DFT results

[DFT-PBEsol] h-ScN (P63/mmc): frequency of the lowest Γ-point optical mode (negative values denote imaginary frequencies) = 246.0 cm-1
[PBE+D3] Ge2CO2 (I-4m2), +1% biaxial strain in the (001) plane: frequency of the lowest Γ-point optical mode (negative values denote imaginary frequencies) = 168.5 cm-1